Fe3Ir, film with its surfaces parallel to the (100) planes, about 8 Å thick ({0001} on the underlying hexagonal axes) by HISS -> net magnetization 2.58 Bohr magnetons per atom